Simulation summary

At the r2SCAN meta-GGA level, Y$_2$Ni$_3$Cu in P6$_3$/mmc shows a plasma energy of 3.24 eV, an RMS Fermi velocity of 3.69 ×10⁵ m/s, a ρ·λ of 18.2 ×10⁻¹⁶ Ω m², a lowest plasma frequency ω$_p$ of 2.82 eV, a maximum Drude plasma frequency of 3.96 eV and a figure of merit ρλ along the optimal transport axis of 12.4 ×10⁻¹⁶ Ω m².